Calculations on the reaction Si3H8* → SiH3SiH2* + SiH3* on Si-terminated Mo3Si(110) precovered with 8.9 Cl per nm² (1.35 nm² cell) with harmonic transition-state theory on rev-vdW-DF2 (remark: this method missed its lab check on clean surfaces' barriers; the layer rearranges into a higher form than its reference, and a lower one may exist; DFT didn't follow the whole path) yield a log10 of the forward rate constant in s⁻¹ (200 °C) of -13.5, a log10 of the forward rate constant in s⁻¹ (300 °C) of -9.5, a log10 of the forward rate constant in s⁻¹ (400 °C) of -6.6, a log10 of the backward rate constant in s⁻¹ (300 °C, per site at unit coverages) of 5.9 and a log10 of the reaction probability per collision from the gas (300 °C, if the layer doesn't block it) of -22.9.

With r2SCAN+rVV10, we obtain for SiH2(NEt2)2 adsorbed on bare β-Ga2O3(010) (coverage 0.49 per nm², reacted: split into SiC8H21N2 (on Ga and O) and H (on Ga), 1 Si-H bond opened) (remark: not checked against measurements; the surface is metastable, as it has a lower form; other products may be lower) a reactive adsorption energy from the gas (negative if exothermic) of -3.89 eV.

Calculations on antisite C on the Si sublattice next to B replacing Si in 4H-SiC (lowest-energy configuration for each charge state) with HSE06 hybrid DFT (remark: not checked against measurements) yield a transition level above the valence band top at a hydrostatic volume change of -1.5% (+1/0) of 0.375 eV, a transition level above the valence band top at a hydrostatic volume change of +1.5% (+1/0) of 0.400 eV, a transition level above the valence band top at -2% biaxial strain in the (001) plane (+1/0) of 0.316 eV, a transition level above the valence band top at +2% biaxial strain in the (001) plane (+1/0) of 0.382 eV, a transition level above the valence band top at -1% strain under uniaxial stress along [100] in the most favourable orientation (+1/0) of 0.326 eV and a transition level above the valence band top at +1% strain under uniaxial stress along [100] in the most favourable orientation (+1/0) of 0.389 eV.

Calculations on In replacing Hf in ferroelectric orthorhombic HfO₂ (charge 0, spin 1/2, about C1 symmetry, nucleus: O with 2 Hf at 2.04 to 2.14 Å, 1 O at 2.32 Å and 1 In at 2.47 Å, with the most spin) with PBEsol on HSE06 geometries (remark: a lower, rearranged state exists; the electron may be partly the host's own) yield an isotropic ¹⁷O hyperfine coupling a of -23.0 MHz, an axial ¹⁷O hyperfine coupling b (A∥ = a + 2b) of -65.1 MHz, a quadrupole coupling eQVzz/h of ¹⁷O of -7.11 MHz and a net spin on the atom (in its Voronoi cell) of 0.423 electrons.

Calculations on an intermediate of the gas-phase abstraction Ta(CH3)3Cl2 + SiCl3 → Ta(CH3)3Cl + SiCl4 (doublet, with both the old and the new bonds, off the path) with ωB97X-D3(BJ) yield an entropy at 298 K and 1 bar relative to the separated reactants of -179.8 J/(mol K), a Ta-Si distance (additional bond between the two reactants) of 2.69 Å, a Ta-Si Mayer bond order (additional bond between the two reactants) of 0.55, a Ta-Cl distance (additional bond between the two reactants) of 3.15 Å, a Ta-Cl Mayer bond order (additional bond between the two reactants) of 0.17 and a total Hirshfeld charge on the first reactant's atoms of 0.00 e.

With HSE06 hybrid DFT, we obtain for (V_N + H) near the interface of GaN(1-100) with overlying SiO₂ (in the GaN, 0.5 Å away from interface 1) (remark: one site in one model; the defect moves or rebonds away from this site; includes a wider rearrangement of the stack; its depth differs with its charge; not checked against measurements) a binding energy (positive if bound) relative to interstitial H 5.7 Å into the GaN (Fermi level at mid-gap of GaN) of 1.33 eV.

Calculations on the step CH₃CH₂OH* → CH₃CHOH* + H* on hfac-precovered Ir(111) (1.9 hfac/nm²) (1.61 nm² cell, hfac: hexafluoroacetylacetonate) with rev-vdW-DF2 (remark: this method missed its lab check on clean surfaces' barriers; the barrier may be too high, as the path starts above the reactants' lowest state; any barrier to entering the layer is left out) yield an energy of the transition state relative to the gas-phase reactant of -0.07 eV.

With r2SCAN-D4/SMD//B3LYP-D4, we obtain for H₂O₂/F⁻ oxidation of the Si-Si bond in the silicon cluster model SiH(OH)₂-SiH₃, in water (3 more explicit waters, c(etchant) = 1 mol/L, etchant preassembled, oxidation in multiple steps) (remark: this method missed its lab check; the change with temperature is unreliable) a log10 of the Eyring rate per bond in s⁻¹ (80 °C, 1 mol/L of preassociated etchant) of 4.4.

With ωB97M-V with measured sublimation enthalpies and rev-vdW-DF2's formation energy of the solid, we obtain for the reaction Ni(iPr-amd)2(g) + 4 SiH2Cl2(g) → NiSi2(s) + 2 SiCl2(g) + 6 C2H4(g) + 4 HCN(g) + 5 H2(g) + 4 HCl(g) (iPr-amd: N,N'-diisopropylacetamidinate) (remark: this method missed its lab check) a reaction enthalpy at 298 K of 14.89 eV.

Calculations on an O atom (bonded to 1 Ga and 2 Zn; to 2 Ga and 2 Zn without the defect; 3.56 Å from the defect) at an O vacancy (charge +2; the missing O was bonded to 1 In, 1 Ga and 1 Zn; nearest metals Zn at 2.7 Å, Zn at 2.7 Å, Ga at 2.8 Å, In at 3.1 Å and Ga at 3.6 Å) in amorphous 2:1:2 indium-gallium-zinc oxide with r2SCAN meta-GGA (remark: not checked against measurements; a learned potential made the glass; includes a lasting rearrangement of the glass; without the cell's charged background, about 0.2 eV higher per unit of positive charge; with the core hole its sign may differ) yield an initial-state O 1s binding-energy shift (relative to its element's mean in the defect-free film) of -0.77 eV and an initial-state O 1s binding-energy shift (relative to the same atom without the defect) of -0.92 eV.

Calculations on an O atom (bonded to 3 Ga; 3.65 Å from the defect) at an O vacancy holding two H (charge +2; as one H on metal and a hydroxyl; the missing O was bonded to 1 In, 1 Ga and 1 Zn; nearest metals Ga at 2.1 Å, Zn at 2.2 Å, In at 2.7 Å, Ga at 2.8 Å and Zn at 3.1 Å) in amorphous In-Ga-Zn oxide (In:Ga:Zn = 1:4:1) with r2SCAN meta-GGA (remark: not checked against measurements; a learned potential made the glass; without the cell's charged background, about 0.2 eV higher per unit of positive charge; with the core hole its sign may differ) yield an initial-state O 1s binding-energy shift (relative to its element's mean in the defect-free film) of 0.15 eV and an initial-state O 1s binding-energy shift (relative to the same atom without the defect) of 0.18 eV.

With r2SCAN meta-GGA, we obtain for Ta substituting for Cu at the coincidence interface of Al-terminated θ-CuAl₂(001) with O-terminated α-quartz SiO₂(0001) (Cu-site substitutional solute 1.9 Å off the interface plane, 1 solute per 1.08 nm², 3:5 surface-cell ratio, 15° in-plane rotation, SiO₂ under 3.5% and -0.4% strain) (remark: not checked against measurements; an idealized interface, with no sites tried inside the SiO2; the partner has distorted) a segregation energy from a substitutional site in bulk CuAl2 (negative if bound) of -1.13 eV.

With ωB97M-V/SMD//B3LYP-D4, we obtain for the aqueous cleavage of the Si-O bond of Si(OH)3-OC(O)CH3 (a cluster model of deposited SiO2) by F⁻ (3 further explicit waters, etchant at 1 mol/L, associative path) (remark: this method missed its lab check) a gas-phase electronic part of the Gibbs energy barrier at 25 °C of -113.6 kJ/mol, a continuum solvation part of the Gibbs energy barrier at 25 °C of 62.6 kJ/mol, a zero-point part of the Gibbs energy barrier at 25 °C of 16.0 kJ/mol, a thermal enthalpy part of the Gibbs energy barrier at 25 °C of -4.9 kJ/mol and an entropic (-TΔS) part of the Gibbs energy barrier at 25 °C of 66.2 kJ/mol.

Calculations on an O atom (neighbours Zn at 1.87 Å (which has 4 O), Zn at 1.90 Å (4 O), In at 2.09 Å (5 O)) in amorphous In-Ga-Zn oxide (In:Ga:Zn = 1:1:2) (defect-free, quenched sample 8, 1 eV broadening, energy scale calibrated to ZnO's measured peak) with r2SCAN with a full core hole (remark: such values missed their lab check; a learned potential made the glass) yield an onset of the O K-edge absorption (where the cross-section reaches 0.25 Mb) of 531.74 eV, a centroid of the O K-edge absorption (over 528 to 548 eV) of 538.37 eV, a peak energy of the O K-edge absorption (1st of 5 peaks) of 533.2 eV, a peak energy of the O K-edge absorption (2nd of 5 peaks) of 536.7 eV, a peak energy of the O K-edge absorption (3rd of 5 peaks) of 538.5 eV and a peak energy of the O K-edge absorption (4th of 5 peaks) of 541.7 eV.

Calculations on Cl diffusion along the Σ17 (530)[001] symmetric tilt grain boundary in bcc Mo with r2SCAN meta-GGA (remark: this method missed its lab check) yield an energy of the substitutional Cl above the most stable state of Cl there of 0.00 eV, an energy of the pair of substitutional Cl and a vacancy on Mo sites above the most stable state of Cl there of 0.59 eV and an energy of the Cl interstitial or interstitialcy above the most stable state of Cl there of 0.22 eV.

With r2SCAN meta-GGA, we obtain for an In atom (bonded to 5 O; 3.54 Å from the defect) at an O vacancy holding one H (charge +1; as H on metal; the missing O was bonded to 2 In and 1 Ga; nearest metals Ga at 1.9 Å, In at 2.1 Å, In at 2.2 Å, In at 3.4 Å and In at 3.6 Å) in a-In-Ga-O (cation ratio In:Ga = 2:1) (remark: such values missed their lab check, which had only other elements; a learned potential made the glass) a quadrupole coupling C_Q of ¹¹⁵In of -172 MHz and a field-gradient asymmetry η of 0.48.